Relaxed structures from a DFT study of Ti on Ge's site at the perfect screw dislocation in Ge (Fd-3m)

They can include metastable forms and reference structures, such as a clean host or a free molecule. Learned potentials proposed many of the starting structures, and made any amorphous part.

The defect in the dipole's cell (Ge575Ti, charge +2), relaxed in r2SCAN:
576
Lattice="21.2816 -19.7002 2.0054 20.7081 19.7002 -2.014 0 0 16.0607" pbc="T T T"
Ge 30.175 10.254 -1.01
Ge 27.844 9.471 -0.783
Ge 13.863 6.904 -0.664
Ge 13.868 9.364 -0.732
Ge 25.529 6.189 -0.579
Ge 16.184 10.207 -0.59
Ge 23.176 10.283 -0.58
Ge 16.18 12.671 -0.552
Ge 25.487 13.589 -0.617
Ge 18.554 6.14 -0.497
Ge 20.869 6.981 -0.49
Ge 20.857 9.444 -0.534
Ge 23.166 12.748 -0.522
Ge 18.495 13.508 -0.478
Ge 18.588 3.68 -0.347
Ge 18.468 15.969 -0.333
Ge 20.773 16.823 -0.315
Ge 14.19 -0.471 0.05
Ge 33.567 0.334 -0.006
Ge 16.451 0.379 -0.032
Ge 40.782 0.405 0.009
Ge 20.699 19.28 -0.049
Ge 28.348 -0.252 0.082
Ge 5.829 0.473 0.086
Ge 25.816 -3.61 0.419
Ge 14.116 -2.936 0.378
Ge 5.709 2.922 0.377
Ge 36.054 3.632 0.423
Ti 30.812 0.725 0.492
Ge 33.71 2.802 0.54
Ge 28.148 -2.738 0.588
Ge 8.043 3.673 0.631
Ge 11.827 -6.293 0.749
Ge 11.834 -3.872 0.67
Ge 8.043 6.153 0.734
Ge 30.46 -6.96 0.873
Ge 31.358 6.96 0.862
Ge 31.356 9.425 0.944
Ge 10.358 9.422 1.006
Ge 9.471 -6.984 1.081
Ge 10.358 6.954 1.089
Ge 32.765 -6.124 1.209
Ge 29.026 3.727 1.198
Ge 29.026 6.187 1.164
Ge 12.691 10.206 1.224
Ge 32.749 -3.625 1.312
Ge 26.678 10.286 1.27
Ge 26.673 12.757 1.339
Ge 7.061 -2.774 1.436
Ge 12.75 2.8 1.402
Ge 15.049 6.105 1.389
Ge 24.362 7.005 1.441
Ge 17.359 9.404 1.433
Ge 24.351 9.469 1.41
Ge 15.003 13.495 1.439
Ge 15.069 3.642 1.546
Ge 22.045 6.169 1.524
Ge 17.368 6.941 1.484
Ge 19.676 10.242 1.473
Ge 19.665 12.704 1.523
Ge 21.979 13.545 1.509
Ge 4.747 -3.64 1.559
Ge 35.09 -2.904 1.585
Ge 26.723 2.887 1.563
Ge 10.752 -0.565 1.68
Ge 19.767 2.86 1.694
Ge 22.074 3.706 1.666
Ge 21.945 16.006 1.662
Ge 34.939 -0.451 1.922
Ge 26.763 0.419 1.871
Ge 17.549 -0.449 2.034
Ge 24.466 -0.394 1.969
Ge 2.276 0.439 1.988
Ge 12.97 0.372 1.965
Ge 19.854 0.403 1.979
Ge 37.275 0.386 2.006
Ge 6.968 -0.339 2.115
Ge 20.028 -16.838 2.285
Ge 22.335 -15.984 2.301
Ge 22.256 -3.69 2.305
Ge 17.6 -2.909 2.282
Ge 22.318 -13.523 2.441
Ge 19.964 -6.993 2.445
Ge 15.29 -3.751 2.386
Ge 24.564 -2.84 2.351
Ge 37.248 2.833 2.373
Ge 4.536 3.741 2.389
Ge 17.651 -12.763 2.485
Ge 24.633 -12.682 2.514
Ge 17.65 -10.297 2.536
Ge 24.637 -10.218 2.55
Ge 19.969 -9.457 2.492
Ge 15.302 -6.211 2.529
Ge 22.28 -6.151 2.456
Ge 15.326 -13.598 2.578
Ge 26.966 -6.914 2.625
Ge 10.623 -2.891 2.617
Ge 12.985 -9.499 2.737
Ge 26.953 -9.375 2.689
Ge 12.987 -7.046 2.743
Ge 29.331 -3.649 2.704
Ge 32.513 3.638 2.676
Ge 29.302 -6.121 2.827
Ge 9.197 3.009 2.765
Ge 32.532 6.11 2.806
Ge 30.069 0.441 3.03
Ge 30.176 10.259 3.008
Ge 9.097 0.599 3.05
Ge 33.971 -7.034 3.215
Ge 8.298 -6.129 3.159
Ge 30.178 2.898 3.183
Ge 11.546 6.114 3.166
Ge 27.863 6.976 3.235
Ge 27.851 9.45 3.24
Ge 8.311 -3.653 3.283
Ge 11.55 3.643 3.314
Ge 13.862 9.397 3.281
Ge 31.627 -2.867 3.385
Ge 25.533 6.186 3.439
Ge 13.87 6.931 3.353
Ge 16.185 10.216 3.423
Ge 23.171 10.275 3.432
Ge 25.48 13.577 3.385
Ge 18.545 6.133 3.515
Ge 20.862 6.974 3.521
Ge 20.852 9.438 3.479
Ge 16.176 12.679 3.458
Ge 23.161 12.739 3.49
Ge 18.491 13.516 3.538
Ge 36.268 -3.742 3.588
Ge 3.54 -2.837 3.626
Ge 16.263 2.819 3.612
Ge 25.556 3.725 3.568
Ge 38.578 -2.908 3.695
Ge 23.248 2.891 3.692
Ge 18.576 3.669 3.663
Ge 18.465 15.978 3.684
Ge 20.77 16.827 3.705
Ge 27.937 -0.366 3.938
Ge 38.516 -0.451 3.954
Ge 3.37 -0.391 3.987
Ge 21.036 -0.418 4.006
Ge 16.313 0.371 3.989
Ge 23.33 0.433 3.963
Ge 40.819 0.404 3.997
Ge 20.684 19.282 3.995
Ge 13.991 -0.486 4.099
Ge 33.946 0.37 4.073
Ge 5.629 0.46 4.065
Ge 23.513 -16.806 4.282
Ge 18.854 -16.024 4.326
Ge 18.773 -3.726 4.305
Ge 21.081 -2.876 4.28
Ge 18.794 -6.188 4.446
Ge 25.749 -3.648 4.428
Ge 14.112 -2.937 4.391
Ge 31.744 -0.568 4.44
Ge 5.706 2.924 4.393
Ge 36.057 3.65 4.44
Ge 18.831 -13.562 4.471
Ge 25.805 -13.5 4.525
Ge 21.148 -12.719 4.458
Ge 21.143 -10.256 4.502
Ge 23.461 -9.417 4.543
Ge 16.478 -7.026 4.523
Ge 23.456 -6.953 4.489
Ge 14.156 -12.789 4.634
Ge 16.478 -9.489 4.559
Ge 25.775 -6.114 4.587
Ge 11.777 -3.686 4.646
Ge 28.064 -2.8 4.557
Ge 33.74 2.802 4.579
Ge 28.126 -12.686 4.697
Ge 14.161 -10.331 4.697
Ge 28.129 -10.228 4.712
Ge 11.781 -6.167 4.75
Ge 7.985 3.859 4.686
Ge 7.998 6.279 4.764
Ge 30.471 -6.993 4.894
Ge 31.352 6.951 4.879
Ge 30.458 -9.452 4.967
Ge 10.363 9.422 5.025
Ge 31.354 9.419 4.957
Ge 9.464 -6.971 5.105
Ge 10.353 6.962 5.099
Ge 32.824 -6.307 5.226
Ge 29.039 6.137 5.214
Ge 32.84 -3.889 5.303
Ge 29.041 3.657 5.305
Ge 12.696 10.191 5.272
Ge 26.665 10.298 5.272
Ge 7.068 -2.814 5.418
Ge 12.761 2.761 5.449
Ge 15.047 6.092 5.402
Ge 17.358 9.402 5.447
Ge 24.346 9.467 5.422
Ge 26.659 12.761 5.35
Ge 22.039 6.17 5.535
Ge 17.367 6.936 5.501
Ge 24.355 7.004 5.453
Ge 19.678 10.241 5.488
Ge 19.667 12.706 5.536
Ge 15.014 13.479 5.469
Ge 21.983 13.549 5.523
Ge 4.749 -3.66 5.562
Ge 35.109 -2.94 5.612
Ge 26.711 2.91 5.593
Ge 15.079 3.622 5.567
Ge 9.062 0.551 5.695
Ge 19.758 2.86 5.704
Ge 22.065 3.708 5.676
Ge 21.951 16.013 5.677
Ge 26.795 0.46 5.928
Ge 17.549 -0.453 5.996
Ge 35.183 -0.478 5.969
Ge 6.844 -0.387 5.983
Ge 24.492 -0.391 6.011
Ge 19.837 0.402 5.961
Ge 37.436 0.376 6.031
Ge 12.855 0.326 6.13
Ge 2.276 0.437 6.057
Ge 20.039 -16.841 6.294
Ge 22.345 -15.994 6.312
Ge 22.25 -3.687 6.326
Ge 17.592 -2.91 6.287
Ge 15.285 -3.756 6.404
Ge 24.559 -2.84 6.377
Ge 37.272 2.823 6.372
Ge 4.534 3.74 6.403
Ge 22.324 -13.532 6.454
Ge 17.656 -12.753 6.502
Ge 24.639 -12.692 6.53
Ge 19.969 -9.453 6.51
Ge 19.962 -6.991 6.465
Ge 15.301 -6.216 6.535
Ge 22.277 -6.15 6.474
Ge 15.338 -13.59 6.604
Ge 17.651 -10.291 6.553
Ge 24.632 -10.232 6.564
Ge 26.95 -6.955 6.632
Ge 9.194 2.876 6.633
Ge 12.977 -9.495 6.722
Ge 26.957 -9.42 6.698
Ge 12.978 -7.033 6.707
Ge 29.269 -3.68 6.682
Ge 32.507 3.637 6.703
Ge 29.275 -6.148 6.827
Ge 10.625 -3.019 6.779
Ge 32.524 6.113 6.825
Ge 31.744 -0.649 7.024
Ge 30.173 10.256 7.019
Ge 10.723 -0.609 7.063
Ge 8.277 -6.127 7.181
Ge 31.624 -3.062 7.231
Ge 11.526 6.105 7.175
Ge 27.838 7.026 7.223
Ge 27.839 9.48 7.238
Ge 33.986 -7.059 7.287
Ge 8.272 -3.656 7.328
Ge 30.192 2.871 7.333
Ge 11.508 3.633 7.298
Ge 13.871 9.355 7.302
Ge 13.864 6.897 7.368
Ge 16.185 10.204 7.444
Ge 23.176 10.281 7.448
Ge 25.486 13.587 7.407
Ge 18.556 6.139 7.533
Ge 25.525 6.196 7.453
Ge 20.872 6.979 7.54
Ge 20.857 9.443 7.496
Ge 16.181 12.668 7.483
Ge 23.166 12.747 7.507
Ge 36.283 -3.763 7.608
Ge 3.556 -2.839 7.634
Ge 16.284 2.827 7.64
Ge 25.538 3.737 7.595
Ge 18.495 13.508 7.557
Ge 38.583 -2.912 7.723
Ge 23.231 2.894 7.705
Ge 18.592 3.678 7.684
Ge 18.466 15.969 7.706
Ge 20.77 16.823 7.723
Ge 33.857 0.316 7.929
Ge 38.532 -0.459 8.023
Ge 3.498 -0.391 8.017
Ge 20.979 -0.417 8.014
Ge 27.834 -0.399 8.035
Ge 16.461 0.38 7.999
Ge 23.273 0.435 7.965
Ge 40.807 0.404 8.044
Ge 20.683 19.279 8.005
Ge 14.197 -0.47 8.08
Ge 5.82 0.471 8.119
Ge 23.509 -16.804 8.308
Ge 18.866 -16.019 8.336
Ge 18.76 -3.722 8.319
Ge 21.065 -2.875 8.296
Ge 30.044 0.553 8.278
Ge 25.747 -3.666 8.443
Ge 14.118 -2.935 8.408
Ge 5.705 2.921 8.409
Ge 36.071 3.628 8.436
Ge 18.839 -13.56 8.482
Ge 25.806 -13.501 8.55
Ge 21.152 -12.72 8.469
Ge 21.144 -10.259 8.515
Ge 16.467 -7.025 8.541
Ge 23.452 -6.959 8.504
Ge 18.783 -6.185 8.462
Ge 14.148 -12.772 8.649
Ge 16.473 -9.487 8.576
Ge 23.46 -9.421 8.556
Ge 25.771 -6.129 8.597
Ge 28.063 -2.828 8.584
Ge 33.759 2.761 8.552
Ge 14.146 -10.302 8.709
Ge 11.836 -3.871 8.7
Ge 8.04 3.67 8.663
Ge 28.119 -12.669 8.764
Ge 28.123 -10.216 8.757
Ge 11.827 -6.291 8.779
Ge 8.04 6.149 8.765
Ge 30.462 -6.986 8.901
Ge 31.353 6.977 8.897
Ge 30.46 -9.45 8.982
Ge 10.356 9.413 9.04
Ge 31.36 9.439 8.974
Ge 9.471 -6.982 9.11
Ge 10.356 6.947 9.122
Ge 32.788 -6.218 9.245
Ge 29 6.281 9.216
Ge 32.801 -3.758 9.322
Ge 28.99 3.859 9.279
Ge 12.694 10.18 9.267
Ge 26.676 10.296 9.295
Ge 12.751 2.8 9.433
Ge 15.05 6.105 9.424
Ge 24.352 9.473 9.441
Ge 26.673 12.764 9.365
Ge 7.06 -2.773 9.465
Ge 17.37 6.939 9.516
Ge 24.361 7.009 9.475
Ge 17.361 9.401 9.466
Ge 19.678 10.241 9.505
Ge 15.003 13.482 9.482
Ge 21.98 13.544 9.54
Ge 4.746 -3.641 9.587
Ge 35.107 -2.946 9.619
Ge 26.714 2.92 9.601
Ge 15.071 3.642 9.579
Ge 22.045 6.17 9.557
Ge 19.666 12.702 9.556
Ge 10.755 -0.564 9.708
Ge 19.769 2.86 9.73
Ge 22.077 3.706 9.705
Ge 21.945 16.004 9.696
Ge 35.004 -0.495 9.94
Ge 24.381 -0.392 10.029
Ge 2.264 0.436 10.034
Ge 12.973 0.373 9.996
Ge 19.86 0.405 10.029
Ge 37.307 0.373 10.036
Ge 26.636 0.457 9.957
Ge 17.554 -0.447 10.074
Ge 6.966 -0.339 10.146
Ge 20.035 -16.838 10.314
Ge 22.339 -15.985 10.332
Ge 22.242 -3.693 10.338
Ge 17.603 -2.907 10.317
Ge 15.293 -3.748 10.418
Ge 24.545 -2.841 10.383
Ge 37.256 2.825 10.393
Ge 4.533 3.74 10.422
Ge 22.319 -13.524 10.471
Ge 17.656 -12.762 10.513
Ge 24.632 -12.686 10.546
Ge 19.967 -9.458 10.522
Ge 19.959 -6.995 10.476
Ge 22.272 -6.154 10.486
Ge 15.336 -13.602 10.604
Ge 17.65 -10.298 10.566
Ge 24.631 -10.224 10.58
Ge 15.304 -6.208 10.56
Ge 10.624 -2.889 10.646
Ge 26.947 -9.385 10.719
Ge 26.95 -6.928 10.651
Ge 29.289 -3.672 10.711
Ge 32.558 3.655 10.67
Ge 12.987 -9.491 10.767
Ge 12.99 -7.039 10.774
Ge 29.285 -6.141 10.842
Ge 9.196 3.009 10.796
Ge 32.549 6.125 10.825
Ge 30.071 0.608 10.866
Ge 30.177 10.277 11.037
Ge 9.098 0.599 11.079
Ge 8.298 -6.124 11.187
Ge 30.21 3.014 11.19
Ge 11.546 6.113 11.2
Ge 33.979 -7.069 11.265
Ge 8.312 -3.65 11.311
Ge 31.622 -2.98 11.309
Ge 11.549 3.642 11.346
Ge 27.846 7.037 11.281
Ge 13.862 9.395 11.327
Ge 27.844 9.493 11.28
Ge 13.87 6.928 11.391
Ge 25.483 13.576 11.417
Ge 18.546 6.132 11.547
Ge 25.533 6.2 11.479
Ge 20.854 9.437 11.51
Ge 16.186 10.212 11.458
Ge 23.172 10.276 11.464
Ge 16.177 12.673 11.497
Ge 23.164 12.739 11.52
Ge 36.263 -3.755 11.635
Ge 16.265 2.82 11.645
Ge 25.561 3.738 11.615
Ge 20.863 6.974 11.554
Ge 18.491 13.515 11.572
Ge 38.568 -2.911 11.737
Ge 3.541 -2.839 11.658
Ge 23.255 2.894 11.734
Ge 18.577 3.669 11.697
Ge 18.461 15.977 11.721
Ge 20.766 16.826 11.739
Ge 27.986 -0.315 11.909
Ge 38.462 -0.456 12.029
Ge 3.371 -0.394 12.023
Ge 16.314 0.372 12.025
Ge 20.679 19.281 12.034
Ge 31.749 -0.638 12.075
Ge 13.992 -0.485 12.131
Ge 21.047 -0.41 12.069
Ge 23.344 0.442 12.054
Ge 33.951 0.374 12.057
Ge 40.78 0.398 12.057
Ge 5.63 0.46 12.098
Ge 23.509 -16.808 12.318
Ge 18.779 -3.721 12.341
Ge 21.088 -2.869 12.322
Ge 18.858 -16.026 12.355
Ge 14.114 -2.934 12.423
Ge 5.706 2.924 12.425
Ge 18.834 -13.563 12.499
Ge 21.149 -12.718 12.489
Ge 21.144 -10.254 12.532
Ge 23.459 -6.946 12.519
Ge 18.799 -6.182 12.479
Ge 25.754 -3.63 12.453
Ge 36.067 3.648 12.459
Ge 25.802 -13.502 12.557
Ge 16.484 -9.482 12.589
Ge 23.462 -9.413 12.573
Ge 16.483 -7.02 12.555
Ge 25.778 -6.102 12.614
Ge 28.068 -2.765 12.565
Ge 33.747 2.813 12.587
Ge 14.17 -12.777 12.656
Ge 28.123 -12.687 12.729
Ge 14.169 -10.321 12.725
Ge 28.124 -10.23 12.743
Ge 11.779 -3.681 12.677
Ge 7.986 3.861 12.717
Ge 11.783 -6.16 12.78
Ge 7.998 6.281 12.796
Ge 30.456 -6.993 12.919
Ge 31.369 6.978 12.898
Ge 30.453 -9.453 12.996
Ge 31.361 9.438 12.981
Ge 9.466 -6.959 13.134
Ge 10.352 6.968 13.13
Ge 10.361 9.43 13.056
Ge 29.048 6.197 13.234
Ge 32.806 -6.309 13.251
Ge 32.807 -3.887 13.308
Ge 29.045 3.737 13.284
Ge 12.688 10.215 13.308
Ge 26.663 10.307 13.318
Ge 7.071 -2.814 13.448
Ge 15.048 6.09 13.436
Ge 26.659 12.767 13.39
Ge 12.761 2.761 13.48
Ge 17.367 6.935 13.532
Ge 24.353 7.009 13.49
Ge 17.36 9.4 13.479
Ge 24.346 9.471 13.457
Ge 19.679 10.24 13.518
Ge 15.006 13.488 13.499
Ge 4.753 -3.662 13.592
Ge 35.068 -2.945 13.645
Ge 26.745 2.905 13.623
Ge 15.077 3.621 13.598
Ge 22.038 6.172 13.57
Ge 19.67 12.704 13.566
Ge 21.986 13.548 13.553
Ge 9.065 0.552 13.723
Ge 19.76 2.862 13.737
Ge 22.067 3.711 13.713
Ge 21.956 16.012 13.705
Ge 17.549 -0.452 14.034
Ge 6.849 -0.387 14.012
Ge 19.835 0.405 14.007
Ge 27.001 0.473 14.039
Ge 34.993 -0.488 14.067
Ge 24.628 -0.356 14.068
Ge 2.273 0.436 14.091
Ge 37.301 0.361 14.107
Ge 12.851 0.327 14.161
Ge 20.027 -16.844 14.333
Ge 22.337 -15.996 14.347
Ge 17.595 -2.907 14.321
Ge 15.288 -3.752 14.435
Ge 22.281 -3.668 14.361
Ge 24.599 -2.81 14.419
Ge 37.24 2.818 14.415
Ge 4.535 3.742 14.434
Ge 22.321 -13.533 14.486
Ge 17.66 -12.751 14.53
Ge 19.975 -9.446 14.54
Ge 19.975 -6.981 14.497
Ge 22.293 -6.134 14.506
Ge 15.342 -13.588 14.627
Ge 24.636 -12.691 14.562
Ge 17.657 -10.286 14.583
Ge 24.632 -10.23 14.595
Ge 15.305 -6.211 14.566
Ge 31.317 -0.62 14.557
Ge 12.985 -9.484 14.75
Ge 26.955 -9.417 14.729
Ge 12.982 -7.025 14.737
Ge 26.947 -6.949 14.661
Ge 29.237 -3.672 14.707
Ge 9.196 2.876 14.663
Ge 32.525 3.681 14.696
Ge 10.625 -3.018 14.81
Ge 32.543 6.147 14.842
Ge 29.267 -6.143 14.854
Ge 10.721 -0.609 15.095
Ge 8.278 -6.125 15.214
Ge 31.577 -2.99 15.199
Ge 30.221 2.782 15.18
Ge 11.525 6.109 15.205
Ge 33.966 -7.024 15.327
Ge 11.508 3.635 15.328
Ge 27.846 7.013 15.266
Ge 8.273 -3.655 15.36
Ge 36.261 -3.753 15.642
Ge 25.554 3.729 15.621
Ge 3.561 -2.84 15.663
Ge 16.282 2.826 15.669
Ge 23.244 2.894 15.733
Ge 38.566 -2.908 15.754
Ge 3.51 -0.391 16.041
Ge 21.011 -0.413 16.041
Ge 23.321 0.435 15.989
Ge 38.493 -0.454 16.057
Ge 23.508 -16.804 16.34
Ge 18.77 -3.716 16.348
Ge 21.078 -2.87 16.326
Ge 18.846 -16.028 16.372
Ge 18.832 -13.563 16.515
Ge 21.149 -12.717 16.5
Ge 21.15 -10.251 16.546
Ge 23.477 -6.935 16.536
Ge 18.79 -6.179 16.492
Ge 25.807 -13.498 16.58
Ge 16.481 -9.479 16.605
Ge 23.469 -9.405 16.587
Ge 16.474 -7.018 16.57
Ge 25.803 -6.089 16.63
Ge 14.163 -12.757 16.672
Ge 14.154 -10.291 16.737
Ge 28.121 -12.661 16.795
Ge 28.127 -10.206 16.788
Ge 30.463 -9.431 17.012
